DFT results

Ti5Mo2 (I4/mmm) | DFT-r2SCAN | atomic volume: 16.7 Å3/atom
MoNb<sub>2</sub>C (Cmcm, no. 63) | DFT-PBEsol | atomic volume: 13.7 Å3/atom
C<sub>16</sub>H<sub>4</sub>I<sub>4</sub>Sb<sub>4</sub> (P-1, no. 2), external pressure of 1.5 GPa | vdW-DF-cx | electronic density of states near the Fermi level (within about 0.4 eV): 0.063 states/eV per atom
fcc W | DFT-PBEsol | a-axis lattice constant: 4.001 Å | mass per unit volume: 19.07 g/cm³ | mean NN distance: 2.829 Å [experiment: W (bcc, Im-3m): density 19.27 g/cm³; W (cubic close packed, Fm-3m): a = 4.17 Å (film, evaporated on to cold surface)]
HfAl<sub>3</sub>C<sub>2</sub>N<sub>2</sub> (C2/m, no. 12) | PET-OMat-S (machine-learned potential) | lowest Γ-point phonon frequency excluding acoustic modes (imaginary reported as negative): -127.0 cm^-1
Ca2HfBiO6 (R3) | DFT-r2SCAN | atomic volume: 14.0 Å3/atom
ordered Ba<sub>0.5</sub>Ca<sub>0.5</sub>Mg<sub>2</sub>P<sub>2</sub> (Cmme, no. 67) | DFT-HSE06 | calculated VBM–CBM gap: 1.26 eV
Y<sub>6</sub>MoO<sub>12</sub> (R-3, no. 148) | PET-OMat-S (machine-learned potential) | compression modulus: 139 GPa
Ti<sub>2</sub>NbSnS<sub>8</sub> (P2/m, no. 10) | MACE-MPA-0 (machine-learned potential) (remark: doubtful: it includes the strain energy of another functional's geometry) | E<sub>form</sub>: -0.94 eV atom⁻¹
CsCl-type AgSc, +0.5% biaxial strain parallel to (001) | PET-OMat-S (machine-learned potential) | lowest Γ-point phonon frequency excluding acoustic modes (imaginary reported as negative): 157.1 cm^-1
Zn<sub>6</sub>S<sub>5</sub>Se (R3m, no. 160) | DFT-PBEsol | atomic volume: 19.7 Å3/atom
Zr<sub>3</sub>MoC<sub>4</sub> (R-3m, no. 166) | DFT-PBEsol | elastic stiffness constant C<sub>33</sub>: 480.1 GPa | elastic stiffness constant C<sub>44</sub>: 203.9 GPa | Poisson's ratio (Voigt–Reuss–Hill average): 0.219 | longitudinal wave velocity of the polycrystalline aggregate: 8.391 km s⁻¹ | transverse elastic wave velocity in the polycrystal: 5.034 km s⁻¹ | Debye temperature Θ<sub>D</sub> from the average sound velocity: 724.7 K